{"compound": "MgCd2Cl6", "system": "neutral vacancy on the Cl sublattice (next to 3 Cd) in a sheet, 27-atom supercell", "method": "HSEsol", "remark": "doubtful", "IP [eV]": 5.9}
{"compound": "Ba2PoMnO6", "space_group": "Fm-3m", "method": "r2SCAN", "remark": "not the ground state", "max. atomic spin moment m_s [μB]": 2.740}
{"compound": "Hf4ZnGeC2", "space_group": "P-6m2", "system": "Ti substituting for Hf (site 2 of 2), 1 in 16", "method": "r2SCAN+D3(BJ)", "density of states within about 0.4 eV of the Fermi energy [states/eV per atom]": 0.391}
{"compound": "PuOsB4", "space_group": "Cmmm", "system": "Co substituting for Os, 1 in 4", "method": "PBEsol", "remark": "not the ground state", "unit cell dimension a [Å]": 7.297, "unit cell dimension b [Å]": 9.352, "c-axis lattice parameter [Å]": 3.454, "average nearest-neighbor distance at the 10-coordinate dopant site [Å]": 2.278, "atomic volume change ΔΩ/Ω_0 [%]": -1.807}
{"compound": "chalcostibite CuSbS2", "space_group": "Pnma", "system": "Ti substituting for Cu, 1 in 8", "method": "r2SCAN", "ΔE_sub [eV]": -0.6}
{"compound": "ZrTi2Sn2S10", "space_group": "P3m1", "system": "neutral O interstitial, supercell size: 45 atoms, reference: pure elements", "method": "rVV10", "formation enthalpy [eV]": -1.2}
{"compound": "(100) FeSeO4 surface", "space_group": "Pmn21", "system": "film thickness 11.9 Å", "method": "PBEsol", "remark": "not the ground state", "max. atomic spin moment m_s [μB]": 3.465}
{"compound": "GeSiC", "space_group": "Cm", "system": "(010) surface, 9.9 Å film", "method": "r2SCAN", "remark": "doubtful: the cells may differ in a second way, such as a distortion that only some of them made, so their differences needn't come from the stated change", "surface energy [J/m^2]": 1.2}
{"compound": "GaAl5As3Sb3", "space_group": "P3m1", "system": "Ge at the As position (next to 1 Al and 3 Ga), 1 out of 12", "method": "LDA", "remark": "doubtful: it includes the strain energy of another functional's geometry", "ΔE_sub [eV]": 1.0}
{"compound": "Pb3Sn2S2Te3", "space_group": "Cm", "method": "rev-vdW-DF2", "remark": "doubtful: it includes the strain energy of another functional's geometry", "ΔH_f [eV per atom]": -0.5}
{"compound": "ScAs3S6", "space_group": "P21/m", "system": "O substituting for S (site 2 of 6), 1 in 24", "method": "PBE0-1/3", "calculated largest gap near E_F [eV]": 2.440, "calculated energy of the lowest unoccupied state relative to the highest occupied state [eV]": 2.440}
{"compound": "(100) SrReO3 surface", "space_group": "C2/m", "system": "film thickness 12.3 Å", "method": "PBEsol", "electron affinity (EA) [eV]": 2.6}